## Mg3B2N4 (I213)
HSE06 results
magnetic moment: 0.00 μB/atom

## tetragonal KNa3Ga4Te8 (P422)
HSE06 results
calculated band gap: 0.97 eV

## cubic ScMg7 (P-43m)
r²SCAN results
density: 1.96 g/cm³
energy above competing phases: 16 meV/atom
cohesive energy: 2.00 eV/atom
states at Fermi level: 0.64 per eV per atom

## CaPd3O7 (R-3)
HSE06 results
calculated band gap: 2.65 eV

## monoclinic KNa11BiNb3O16 (C2), neutral V_O, at the O-rich extreme
r²SCAN results
formation energy: 2.40 eV

## tetragonal Rb2CdSnTe4 (I-42m)
HSE06 results
calculated least direct gap: 1.83 eV
calculated band gap with spin-orbit coupling: 1.27 eV

## tetragonal RbBa4O4 (I4/m), compare: mixture
LDA against the same mixture relaxed again results
energy in LDA above the mixture of its competing phases: 103 meV per atom

## cubic ZrVZn4 (F-43m), double counting: fixed, kelvin: 600
r2SCAN+DMFT at 600 K with a fixed double counting, paramagnetic results
paramagnet's largest lasting local moment along one axis by DMFT: 1.94 μB
largest instantaneous local moment along one axis by DMFT: 2.61 μB

## NbZnAlGe (I-4m2), (101) surface
PBEsol results
surface energy: 1.61 J/m2

## rhombohedral V2B5 (R-3m), ISPIN = 1
r²SCAN results
density: 4.74 g/cm³
cohesive energy: 6.30 eV/atom
states at Fermi level: 0.351 per eV per atom

## hexagonal TiTa4N5(10-13) slab (P63/mmc)
r²SCAN results
surface energy: 2.93 J/m2

## orthorhombic Ba2InSb2F(012) slab (P212121)
r2SCAN+rVV10 results
ionization potential: 3.87 eV

## Hf2Zr2Hg2C3 (P-3m1), (0001) surface
BEEF-vdW, on RPBE's structures results
adsorption energy of O by BEEF-vdW: 1.56 eV

## triclinic Cs6RbSiAs7S15 (P-1)
an optimally tuned hybrid with spin-orbit coupling results
calculated band gap: 3.05 eV

## triclinic Re2Se3S (P-1)
r2SCAN+rVV10 results
bulk modulus: 55 GPa

## Ta3NbO4(AsO4)4 (P21)
r²SCAN results
shear modulus: 36 GPa
Young's modulus: 87 GPa

## cubic Ca4ZrN4 (P-43m)
r2SCANh results
volume: 17.1 Å³/atom

## rhombohedral Mo5O12 (R-3c)
r2SCAN+U results
density: 3.46 g/cm³
energy above competing phases: 4 meV/atom

## monoclinic BiTa3Te5 (Cm)
r2SCAN+D4 results
magnetic moment: 0.00 μB/atom

## V5Ga3O (P63/mcm)
r²SCAN results
density: 6.79 g/cm³
energy above competing phases: 41 meV/atom
cohesive energy: 4.55 eV/atom
states at Fermi level: 0.47 per eV per atom

## rhombohedral SrNdAlGeO6(01-15) slab (R3)
r²SCAN results
surface energy: 1.34 J/m2

## tetragonal Ti9N10 (P-4)
r²SCAN results
magnetic moment: 0.00 μB/atom

## monoclinic Ti4V2Ga2Ge4C3 (C2/c)
r²SCAN results
bulk modulus: 149 GPa

## Sm2GeSb (Cmcm)
r²SCAN results
formation energy: -1.14 eV/atom

## orthorhombic MgInO(PO4) (Pnma)
an optimally tuned hybrid (PBE-based) results
tuned share of exact exchange at short range: 28.0 %
spread of the Wannier function that it's tuned on: 2.02 Å²

## NaSbN2 (Pna21)
HSE06 results
calculated band gap: 2.73 eV

## Li4BaZn (P-6m2), (10-10) surface
RPBE results
adsorption energy of N by RPBE: -0.82 eV

## hexagonal LiY3SiS7 (P63)
r²SCAN results
formation energy: -1.92 eV/atom

## tetragonal Mg2PdO4 (P4122)
r²SCAN results
formation energy: -1.97 eV/atom

## orthorhombic CaLa8Ru27Si17C (Amm2)
r²SCAN results
volume: 16.4 Å³/atom

## tetragonal NaAgZnGeO4 (I-4)
r²SCAN results
volume: 13.3 Å³/atom

## hexagonal Hf3TaWSi3N(10-10) slab (P-6c2)
r²SCAN results
surface energy: 2.25 J/m2